Compound & Space group & Case & Method & Largest displacement magnitude among host-lattice atoms [Å] \\
\hline
ordered Ge$_{0.125}$Si$_{0.875}$ & P3m1 & neutral interstitial xenon atom (Xe$_\text{i}$), periodic cell with 32 atoms & r2SCAN & 1.591 \\
Be$_{4}$ReGa & F-43m & neutral interstitial hydrogen atom (H$_\text{i}$), periodic cell with 24 atoms & PBEsol & 0.151 \\